compound, symmetry, system, functional, remark, result, experimental value
Au2In2BiSb, P-4m2, "Sn substituting for In (site 1 of 2), 12.5% Sn", LDA, -, average DOS within approximately ±0.4 eV of the Fermi level 0.390 states/eV per atom, -
Au6AgSn, P-6m2, "neutral H interstitial, 24-atom cell", r2SCAN+SOC, -, average DOS within approximately ±0.4 eV of the Fermi level 0.278 states/eV per atom, -
(001) TlAt surface, No. 225, 14.0 Å thick, LDA, doubtful: it includes the strain energy of another functional's geometry, surface energy σ 0.13 J/m^2, -
Hf₂MoSi₂, No. 127, -, PBEsol, -, "elastic tensor component C33 274.2 GPa; elastic tensor component C44 146.8 GPa; max. Γ phonon freq. (computed cell) 464.9 cm⁻¹; polycrystalline Poisson's ratio ν (Hill average) 0.231; longitudinal sound velocity vl (polycrystalline) 5.767 km s⁻¹; speed of sound (shear waves, polycrystal) 3.409 km s⁻¹", -
SrZn₂Al₆, No. 123, "barium substituting for strontium (Ba(Sr)), on 1 of 4 sublattice sites", PET-MAD-S 1.6 (machine-learned potential), -, substitutional energy 0.29 eV, -
GaAl₆P₆Sb, No. 8, "mercury substituting for aluminum (Hg(Al)) (site 4 of 6), on 1 of 18 sublattice sites", PBEsol, -, substitutional energy 0.81 eV, -
TiCoAl4, Amm2, -, r2SCAN+rVV10, -, average DOS within approximately ±0.4 eV of the Fermi level 0.531 states/eV per atom, -
(100) Sr₄CaS₅ surface, No. 139, 6.3 Å thick, HSE06, -, calculated smallest direct gap 2.155 eV, -
La₅GaTe₈, No. 82, "neutral tellurium vacancy (V(Te)) (site 1 of 2), 28 atoms per supercell", HSE06, -, calculated largest energy gap near the Fermi level 1.186 eV; calculated E_LUMO − E_HOMO 0.000 eV, -
K2LiSb, Cmcm, "neutral K vacancy, 32-atom cell", r²SCAN, -, average nearest-neighbor outward relaxation at the defect site -0.093 Å; maximum host-atom displacement Δr_max 0.581 Å, -
gamma-InSe, R3m, "Pt substituting for Se (site 2 of 2), 1 in 14", TASK, -, calculated largest energy gap near the Fermi level 1.442 eV; calculated E_LUMO − E_HOMO 1.442 eV, "undoped InSe (rhombohedral, R3m): band gap = 1.32 eV (indirect)"
VWGe₄, No. 123, -, PET-OMat-S (machine-learned potential), -, ΔHf -0.03 eV per atom, -